[r²SCAN+rVV10] gamma-In₂Se₃(112̄0) slab: surface energy γ = 0.49 J/m2
[r²SCAN+rVV10] tetragonal CdCuAgSiTe₄(110) slab in I4̄, tetragonal (remark: perhaps lowered by a distortion): surface energy γ = 0.54 J/m2